Computed values

Ti4VCrC4 (C2/m), neutral Ti vacancy (site 1 of 2), 30-atom cell, from the pure elements; r2SCAN (remark: doubtful: it includes the strain energy of another functional's geometry); formation energy: 4.06 eV